Computed values

| compound | symmetry | theory | density [g/cm³] | energy above competing phases [meV/atom] | cohesive energy [eV/atom] |
|---|---|---|---|---|---|
| monoclinic BiGeS4 | C2/c | r2SCAN+rVV10 | 4.79 | 69 | 3.47 |